{"formula": "WRh2(010) slab", "sg": "Pnma", "case": "film thickness 4.3 Å", "xc": "r2SCAN meta-GGA", "γ_surf [J m⁻²]": 2.62}
{"formula": "Mn4FePtNi4", "sg": "P4/m", "xc": "PBEsol+DMFT", "highest long-lived on-site d-electron moment in the paramagnetic (PM) phase [μB]": 3.601, "largest instantaneous d-shell magnetic moment [μB]": 3.746}
{"formula": "6H-SiC", "sg": "P63mc", "case": "Cr substituting for Si (site 3 of 3), 1 in 24", "xc": "optB88-vdW", "net μ_spin per cell [μB]": 2.003, "maximum site-projected spin moment [μB]": 1.909}
{"formula": "Ba4Ni4SiGe7", "sg": "Cm", "xc": "PET-OMat-S (machine-learned potential)", "E_f [eV per atom]": -0.42}
{"formula": "MoSi2-type Ti2Pd", "sg": "I4/mmm", "case": "La substituting for Ti, 1 in 18", "xc": "WC", "remark": "doubtful: it includes the strain energy of another functional's geometry", "substitution energy E_sub [eV]": 1.82}
{"formula": "MgSnP", "case": "(10-11) film, about 8 Å thick (on the ordered crystal's own axes), with Pb for the outermost Sn", "xc": "HSE06 hybrid DFT", "calculated VBM–CBM gap [eV]": 0.00}
{"formula": "InGaS2(001) slab", "sg": "C2/c", "case": "film thickness 11.9 Å", "xc": "r²SCAN+SOC", "γ_surf [J m⁻²]": 0.47}
{"formula": "ScAl2Si2(0001) slab", "sg": "P-3m1", "case": "film thickness 12.3 Å", "xc": "DFT-LDA", "electron work function [eV]": 4.33}
{"formula": "NbTeS", "sg": "Cm", "xc": "HSE06+D3(BJ)", "N(E) within ~0.4 eV of E_F [states/eV per atom]": 0.697}
{"formula": "Cs2Rh2NiS4", "sg": "Fmmm", "case": "(110) surface, 7.6 Å film", "xc": "DFT-LDA", "remark": "doubtful: it includes the strain energy of another functional's geometry", "γ_surf [J m⁻²]": 1.02}
{"formula": "LaAl3O6(001) slab", "sg": "C2/c", "case": "film thickness 8.2 Å", "xc": "MS1", "calculated direct band gap [eV]": 3.779}
{"formula": "CrB-type scandium monosilicide", "sg": "Cmcm", "xc": "HSE06 hybrid DFT", "N(E) within ~0.4 eV of E_F [states/eV per atom]": 0.391}
{"formula": "tetragonal zircon bismuth vanadium tetraoxide", "measured": "BiVO4 (C2/c): bulk modulus 150 GPa", "xc": "r2SCAN meta-GGA", "bulk modulus B [GPa]": 126}
{"formula": "Ca2NiWO6", "sg": "P21/c", "case": "(010) surface, 8.3 Å film", "xc": "HSEsol", "maximum site-projected spin moment [μB]": 1.749}
{"formula": "Hf3Nb6Al5Hg", "sg": "Amm2", "case": "middle pair", "xc": "MACE-MPA-0 (machine-learned potential)", "E_int of the pair (< 0 for attraction) [eV]": -0.286}
{"formula": "Pd2CuIn", "sg": "I4/mmm", "case": "neutral Pd-on-Cu antisite defect (Pd(Cu)), 32-atom cell, μ_i = μ_i(pure element)", "xc": "r2SCAN meta-GGA", "defect formation energy [eV]": -0.34}
{"formula": "HfNiAl5", "sg": "P4/mmm", "case": "neutral H at an interstitial site (H(i)), supercell size: 28 atoms", "xc": "r²SCAN+rVV10", "N(E) within ~0.4 eV of E_F [states/eV per atom]": 0.305}
{"formula": "BaInTeO6(11-20) slab", "sg": "P312", "case": "film thickness 8.2 Å", "xc": "HSE06 hybrid DFT", "electron work function [eV]": 7.63}
{"formula": "Ir5Rh4(001) slab", "sg": "Immm", "case": "film thickness 11.4 Å", "xc": "DFT-LDA", "remark": "doubtful: it includes the strain energy of another functional's geometry", "γ_surf [J m⁻²]": 3.76}
{"formula": "NiS6F2", "sg": "P-1", "xc": "rev-vdW-DF2", "remark": "doubtful", "a [Å]": 4.020}
{"formula": "LaCu3O4", "sg": "Pm-3n", "case": "Ag incorporated on the Cu sublattice (Ag(Cu)), on 1 of 12 sublattice sites", "xc": "r2SCAN meta-GGA", "a [Å]": 5.771, "doped-site bond distance d_avg, averaged over the 4 nearest neighbours [Å]": 2.317, "ΔV/V (per-atom volumes) [%]": 1.498}
{"formula": "arsenious oxide", "sg": "C2", "case": "2D sheet, 3L", "measured": "bulk As2O3 (phase not stated): band gap 4.0 eV (approximate value)", "xc": "rVV10", "calculated VBM–CBM gap [eV]": 3.39}
{"formula": "TiMo6Al", "sg": "C2/m", "case": "neutral O at an interstitial site (O(i)), 24-atom cell, μ_i = μ_i(pure element)", "xc": "DFT (PBEsol)", "defect formation energy [eV]": -1.68}
{"formula": "ScAuAgGa", "sg": "F-43m", "xc": "r2SCAN meta-GGA", "mean atomic volume [Å^3/atom]": 17.5}
{"formula": "Ni4AuGa3", "sg": "P4/mmm", "case": "neutral Au-on-Ga antisite (site 1 of 3), 32-atom cell, from the pure elements", "xc": "MACE-MPA-0 (machine-learned potential)", "defect formation energy [eV]": 0.94}
{"formula": "CaIr2RhAl4", "sg": "R-3m", "case": "Ru incorporated on the Ir sublattice (Ru(Ir)), 25% Ru doping", "xc": "DFT (PBEsol)", "N(E) within ~0.4 eV of E_F [states/eV per atom]": 0.275}
{"formula": "Pt2CuZn", "sg": "I4/mmm", "case": "neutral Zn-on-Pt antisite, 32-atom cell", "xc": "HSE06 hybrid DFT", "N(E) within ~0.4 eV of E_F [states/eV per atom]": 0.242}
{"formula": "KRbU2O6", "sg": "Fm-3m", "xc": "HSE06 hybrid DFT", "net magnetic moment μ [Bohr magnetons per atom]": 0.20}
{"formula": "V3GaC", "sg": "Cmcm", "xc": "DFT-LDA", "remark": "doubtful: it includes the strain energy of another functional's geometry", "E_f [eV per atom]": -0.47}
{"formula": "Y2CoS2Te2O14", "sg": "P-1", "case": "La substituting for Y, 1 in 4", "xc": "DFT (PBEsol)", "net μ_spin per cell [μB]": 6, "maximum site-projected spin moment [μB]": 2.524}
{"formula": "Pt3Cu2", "sg": "C2/m", "xc": "HISS", "remark": "doubtful: the k-mesh, or the interpolation on it, may be too coarse", "N(E) within ~0.4 eV of E_F [states/eV per atom]": 0.515}
{"formula": "Ti2VAu", "sg": "P42/mmc", "case": "neutral vanadium-on-Ti antisite defect, supercell size: 32 atoms", "xc": "DFT (PBEsol)", "N(E) within ~0.4 eV of E_F [states/eV per atom]": 1.042}